DFT results

At the HSE06 on r2SCAN+rVV10 geometries level, 2H-WSe2 (P63/mmc) substitutionally doped with osmium to 6.7×10²⁰ cm⁻³ (4.17% of the tungsten sites) (bulk van der Waals crystal, ordered neutral dopants, lattice fixed at undoped-host r2SCAN+rVV10 values, mm2 (C2v) site, without spin-orbit coupling) (remark: not checked against measurements) shows a theoretical band gap of the undoped host of 1.497 eV.
According to HSE06 on r2SCAN geometries, germanium-doped c-BN (F-43m) (Ge on 6.25% of N sites, 5.3×10²¹ Ge atoms per cm³) (periodically repeated neutral impurity with -43m point symmetry, at the pure host's r2SCAN lattice constants, SOC not included) (remark: not checked against measurements) has a theoretical band gap of the undoped host of 5.787 eV.
At the TASK on r2SCAN+rVV10 geometries level, 2H-MoS2 (P63/mmc) substitutionally doped with iodine to 3.7×10²⁰ cm⁻³ (1% of the sulfur sites) (bulk layered material, ordered neutral dopants, lattice constants fixed at pristine r2SCAN+rVV10 values, SOC neglected) (remark: not checked against measurements; the band edge that is followed isn't the host's outermost in this method) shows a theoretical band gap of the undoped host of 1.226 eV.
At the LAK on r2SCAN geometries level, Zn-doped GaAlAs2 (P-4m2, 3.12% of Ga sites substituted, 3.4×10²⁰ cm⁻³) (long-range-ordered alloy, regularly spaced neutral dopants, constrained to the pristine r2SCAN cell, no SO coupling) (remark: not checked against measurements) shows a theoretical band gap of the undoped host of 1.812 eV.
According to HSE06 on r2SCAN geometries, 3C-SiC (space group F-43m) doped with 1.5×10²¹ cm⁻³ O occupying 3.12% of the C sites (periodically repeated neutral impurity with 3m point symmetry, at the pure host's r2SCAN lattice constants, SOC not included) (remark: not checked against measurements) has a theoretical band gap of the undoped host of 2.223 eV.
At the r²SCAN level, Cl-substituted rutile GeO2 (P42/mnm) ([Cl] = 7.5×10²⁰ cm⁻³, 1.04% of O sites) (non-SOC calculation, ordered array of neutral impurities, host at its undoped r2SCAN lattice constants) (remark: not checked against measurements) shows a theoretical band gap of the undoped host of 2.453 eV.
At the r²SCAN level, Ga-doped Si3Ge (P-4m2, 1.56% of Ge sites substituted, 1.9×10²⁰ cm⁻³) (long-range-ordered alloy, regularly spaced neutral dopants, constrained to the pristine r2SCAN cell, no SO coupling) (remark: not checked against measurements) shows a theoretical band gap of the undoped host of 0.553 eV.
At the LAK on r2SCAN geometries level, bulk AlSb (F-43m) in which 3.12% of the antimony sites are occupied by germanium (impurity density 5.4×10²⁰ cm⁻³) (periodically arranged neutral impurities, cell dimensions from r2SCAN+rVV10 for the undoped crystal, no spin-orbit interaction) (remark: not checked against measurements) shows a theoretical band gap of the undoped host of 1.645 eV.